Simulation summary

1. tetragonal ZnCdGe₂P₄ (I4̄): HSE06 hybrid DFT V/N 21.3 A^3/atom
2. trigonal WVCoN₄ (P3m1): r2SCAN meta-GGA V/N 10.1 A^3/atom
3. triclinic VO₂F (P1): r2SCAN meta-GGA electronic part of the relative permittivity at the r²SCAN level 4.84
4. monoclinic VTiZrO₆ (P2₁/c): r2SCAN+U (remark: the magnetic order is undecided) net magnetization 0.11 μ_B/atom
5. orthorhombic RuY₃O₇ (C222₁): r2SCAN meta-GGA V/N 12.9 A^3/atom
6. Cr2Pd2Pt (I4/mmm): r2SCAN meta-GGA largest atom-resolved magnetic moment 3.13 μB, saturation magnetization 0.00 T, magnitude of the spin polarization at the Fermi level 0.00 %, E(lowest non-FM order) − E(FM) -382 meV per magnetic atom
7. rhombohedral InAlB₂O₆ (R3̄): evGW0 calculated band gap 7.42 eV
8. tetragonal Al₂Co₂Si (P4̄c2): r2SCAN meta-GGA heat of formation -0.30 eV atom⁻¹
9. monoclinic La₂Ca₂O₅ (C2/m): r2SCAN meta-GGA calculated band gap 3.64 eV
10. trigonal SnNiSb₂S₆ (P3̄m1): r2SCAN+rVV10 V/N 21.7 A^3/atom
11. monoclinic V₂RuO₅ (P2/c): r2SCAN+U V/N 10.4 A^3/atom
12. hexagonal ZnNi₃As₂ (P6/mmm), (101̄1)-oriented surface, NSP calculation: r2SCAN meta-GGA work function 4.67 eV